| Formula | Theory | Density of states N(E) averaged over approximately E<sub>F</sub> ± 0.4 eV [states/eV per atom] |
|---|---|---|
| eta-TiNi<sub>3</sub> | DFT (PBEsol) | 0.293 |